DFT results

molybdenum monocarbide (P-6m2), vacancy-assisted beryllium migration, substitutional on the C site, paired with V_C
functional: RPBE on r2SCAN geometries
remark: not checked against measurements
solute–vacancy binding energy (positive = attractive): 0.38 eV

bare Si0.5Ge0.5(100), with buckled dimers (p(2×2)), Cl atom (bonded to Si; Cl-Si 2.20 Å) of intact adsorbed Si2Cl6, coverage 0.82 per nm²
functional: PBEsol ΔSCF on r2SCAN+rVV10 geometries
remark: not checked against measurements; one random arrangement of the alloy; at best metastable, as a reacted form is lower
Cl 2p3/2 XPS chemical shift referenced to the Cl atom bonded to Si in the free Si$_{2}$Cl$_{6}$ molecule: -3.27 eV

isolated Al adatom at the B-type step (triangular microfacet) on Hf(0001)
functional: transition-state theory on RPBE with PBEsol's prefactor
remark: the same calculation in r2SCAN+rVV10 missed its lab check on barriers; the program warned about an electronic state
interlayer mass-transport rate per path, hopping mechanism, downward, at 25 °C: 0.0010 s⁻¹
interlayer mass-transport rate per path, hopping mechanism, downward, at 100 °C: 1.4 s⁻¹
interlayer mass-transport rate per path, hopping mechanism, downward, at 250 °C: 5300 s⁻¹
interlayer mass-transport rate per path, hopping mechanism, downward, at 400 °C: 500000 s⁻¹

CH$_{3}$CH$_{2}$OH on Ir(111) with 2.5 Me-amd nm⁻² preadsorbed, 1.61 nm² cell, Me-amd: N,N'-dimethylacetamidinate
functional: rev-vdW-DF2
remark: this method missed its lab check on clean surfaces
E$_{ads}$ (negative if bound): -0.79 eV

gaseous MnCp(CO)2(PF3), name: dicarbonyl(cyclopentadienyl)(trifluorophosphine)manganese
functional: B2GP-PLYP-D3(BJ)//ωB97X-D3(BJ)
remark: not checked against measurements; the double hybrid and the other functionals disagree
vertical ionization energy: 8.83 eV
AIE: 8.73 eV

TiAlN2 (I41/amd), He trapped at a vacancy of Al, He next to 6 N and 4 Al, one Ti atom moved from its own site to a site of Al, including the vacancy's formation, He taken from He gas, removed Al referred to the pure element
functional: r²SCAN
remark: not checked against measurements
solution energy E$_{sol}$ excluding zero-point energy: 2.16 eV
dissolution energy including zero-point vibrational energy: 2.28 eV

gallium nitride, manganese-for-gallium substitution neighboring an aluminum-for-gallium substitution, charge 0, spin 2, about Cs symmetry, nucleus: Ga with 4 N at 1.94 to 1.98 Å, 3.16 Å from the atom with the most spin
functional: r2SCAN on HSE06 geometries
remark: the isotropic part lacks core polarization; in a test radical the isotropic part was over 25% off the all-electron value
isotropic hf interaction constant a of ⁶⁹Ga: 13.4 MHz
⁶⁹Ga anisotropic hyperfine parameter b (A∥ = a + 2b): 0.60 MHz

4H-SiC (P63mc), C on Si's site next to O on C's site, 4H polytype, charge +1, spin 1/2, on the hexagonal site of C and the quasi-cubic site of Si, about Cs symmetry, nucleus: Si with 4 C at 1.87 to 1.91 Å, 2.67 Å from the atom with the most spin, mean of 2 alike
functional: HSE06
remark: the isotropic part lacks core polarization
²⁹Si Fermi contact term: -71.5 MHz
²⁹Si dipolar hyperfine coupling T (A∥ = a$_{iso}$ + 2T): -4.45 MHz

a-In-Ga-O (cation ratio In:Ga = 1:2), O atom (bonded to 3 Ga at 1.86 to 2.07 Å), melt-quench model no. 4, without defects
functional: HSE06 on r2SCAN geometries
remark: such values missed their lab check; a learned potential made the glass; the sign means little, as η is near 1
¹⁷O quadrupole coupling constant (C_Q): 5.65 MHz

a-HfAl$_{2}$O$_{5}$, reaction Al-O + HCl → Al-Cl + H-O of one molecule with one Al-O bond, avg. over 3 typical bond sites
functional: r2SCAN+rVV10
remark: this method missed its lab check on reaction energies; a learned potential made the glass; the search is unsure in glasses with a metal; many such bonds gave no path; at some sites the attacked bond doesn't fully break; at some sites it includes a lasting rearrangement of the glass
ΔE$_{r}$ with respect to the isolated gas molecule and the empty glass host (exothermic if < 0): 1.92 eV

Cr_1 on Pd(100)
functional: transition-state theory on RPBE with PBEsol's prefactor
remark: the same calculation in r2SCAN+rVV10 missed its lab check on barriers; the slab's magnetism may be an artefact
Γ$_{hop}$ per path in the easiest direction at 25 °C: 4.0 s⁻¹
Γ$_{hop}$ per path in the easiest direction at 100 °C: 1000 s⁻¹
Γ$_{hop}$ per path in the easiest direction at 250 °C: 600000 s⁻¹
Γ$_{hop}$ per path in the easiest direction at 400 °C: 2e+07 s⁻¹

shorted metal-ferroelectric-metal structure of Pca2_1 Hf$_{0.5}$Zr$_{0.5}$O$_{2}$(001) with W(110) as top and bottom electrodes, 8 cation planes thick, ordered alloy, bcc W strained to fit the film, abrupt single-domain model, polarization counted from cubic fluorite, with 1 O removed for each outermost cation at its top interface, polarized away from the top interface
functional: TASK on r2SCAN+rVV10 geometries
remark: not checked against measurements
through-thickness electric field in the film (positive along P, negative against it): 3.9 MV/cm

clean (100)-oriented TiN surface, N atom (in H3N2; bonded to H and N, and to Ti of the surface) of the adsorbed product of the step N2H4 → NHNH2* + H* (N2H4 dissociates at a bond to H), coverage = 0.86/nm2
functional: r2SCAN ΔSCF on r2SCAN+rVV10 geometries
remark: not checked against measurements; the program warned about the relaxation's electronic state; the product may have lower forms
N 1s binding energy shift with respect to N bound to 2 H and another N in gaseous N$_{2}$H$_{4}$ (adsorbate-free surface's work function added): -5.00 eV
N 1s XPS shift, initial-state part (ref. N bonded to 2 H and 1 N in N$_{2}$H$_{4}$ gas, Φ of adsorbate-free surface added): -1.24 eV
core-hole relaxation part of the work-function-corrected ΔE$_{B}$(N 1s) w.r.t. N attached to 2 H and N in gas-phase N$_{2}$H$_{4}$ (adsorbate-free surface's φ added): -3.76 eV

amorphous 3:1:1 indium-gallium-zinc oxide, In atom (bonded to 6 O at 2.08 to 2.31 Å), melt-quench model no. 8, without defects
functional: HSE06 on r2SCAN geometries
remark: such values missed their lab check, which had only other elements; a learned potential made the glass
¹¹⁵In quadrupole coupling C_Q (eQV_zz/h): -205 MHz

amorphous In-Ga-Zn oxide (In:Ga:Zn = 3:2:1), Zn atom (bonded to 4 O; 3.76 Å from the defect) at interstitial H (charge -1; as H on metal; nearest metals Ga at 1.6 Å, In at 2.3 Å, Zn at 2.7 Å, In at 2.8 Å and In at 3.3 Å)
functional: HSE06 on r2SCAN geometries
remark: such values missed their lab check; a learned potential made the glass; usually not the lowest form at this charge
C_Q(⁶⁷Zn): 46.2 MHz

HZO (Pc), oxygen vacancy neighboring a magnesium-for-hafnium substitution, at an O site coordinated by 2 Hf and 1 Zr (mean distance 2.11 Å), magnetic moment 1 μB in charge state -1 and 0 μB in charge state -2, metastable configuration in charge state -2
functional: DD-r2SCAN
remark: such values missed their lab check
vertical emission energy for radiative capture of an electron by the defect in charge state -1: 0.23 eV
vertical photoionization energy for electron emission from charge state -2: 2.08 eV

amorphous 10:1:1 indium-gallium-zinc oxide, In atom (bonded to 5 O; 3.06 Å from the defect) at interstitial H (charge -1; as H on metal; nearest metals In at 1.7 Å, In at 2.0 Å, In at 3.1 Å, In at 3.5 Å and Ga at 3.7 Å)
functional: r²SCAN
remark: not checked against measurements; a learned potential made the glass; usually not the lowest form at this charge; without the cell's charged background, about 0.2 eV higher per unit of positive charge; with the core hole its sign may differ
initial-state indium 1s core-electron binding energy minus its mean value in the film without defects: -0.20 eV
change in the atom's initial-state In 1s binding energy on introducing the defect: -0.01 eV

amorphous 4:2:3 indium-gallium-zinc oxide, O atom (bonded to 2 In and 1 Ga; 3.10 Å from the defect) at an O vacancy (charge +2; the missing O was bonded to 1 In, 1 Ga and 1 Zn; nearest metals In at 2.3 Å, Zn at 2.7 Å, Zn at 2.7 Å, Ga at 3.2 Å and Ga at 3.4 Å)
functional: LAK on r2SCAN geometries
remark: such values missed their lab check; a learned potential made the glass; includes a lasting rearrangement of the glass
¹⁷O quadrupole coupling constant (C_Q): 4.63 MHz

Al$_{8}$SbAs$_{7}$ (F-43m), rhodium-for-aluminum substitution, ordered alloy, 16e Wyckoff site, mixed As3Sb1 coordination shell, average bond length 2.49 Å
functional: HSE06
emission bandwidth at 300 K for hole capture by a center of charge -1: 0.23 eV

galena (PbS) (Fm-3m), Sb on S's site
functional: r2SCAN+rVV10
nearest-neighbor Sb-Pb distance (charge state -1): 2.99 Å
off-centre displacement of the Sb atom at charge -1: 0.02 Å

a-In-Zn-O (cation ratio In:Zn = 2:1), O atom (bonded to 2 In and 1 Zn; to 2 In and 2 Zn without the defect; 3.45 Å from the defect) at interstitial H (charge -1; as H on metal; nearest metals In at 2.0 Å, In at 2.1 Å, In at 2.8 Å, In at 3.0 Å and Zn at 3.0 Å)
functional: r²SCAN
remark: such values missed their lab check; a learned potential made the glass; usually not the lowest form at this charge; includes a lasting rearrangement of the glass
¹⁷O quadrupole coupling constant (C_Q): 3.22 MHz
asymmetry parameter of the nuclear quadrupole interaction: 0.22

the second intermediate in the aqueous cleavage of the Si-N bond of Si(CH2SiH3)(OH)2-NHSiH3 (a cluster model of SiCN) by HO2⁻ (keeping its O-O bond), 3 further explicit waters, etchant at 1 mol/L, associative path; at this point: adduct
functional: ωB97M-V/SMD//B3LYP-D4
Wiberg index of the scissile Si–N bond to the leaving group: 0.29
IAO charge on the central Si atom: 1.73 e
IAO atomic charge on the departing N atom: -0.95 e

a-HfO$_{2}$ on a-In$_{3}$GaZn$_{2}$O$_{8}$, In atom (bonded to 5 O at 2.02 to 2.20 Å; 2.9 Å from the defect's centre; 1.1 Å into the amorphous In3GaZn2O8 from the interface) at interstitial O (charge 0; 1.0 Å into the amorphous HfO2 from the interface) in a stack
functional: HSE06
remark: one small model of the interface
IAO atomic charge of indium in the electronic ground state: 1.20 e

amorphous 1:3:6 indium-gallium-zinc oxide, metal with a share of the trapped electrons at interstitial H (charge -1; with two electrons trapped on metals)
functional: r2SCAN ΔSCF
remark: not checked against measurements; a learned potential made the glass; some sites may ionize in a larger cell; some sites include a lasting rearrangement of the glass; most sites are probably less stable than at charge +1
1σ spread of the Ga 2p core-level binding-energy shift over 11 sites where that atom is Ga: 0.20 eV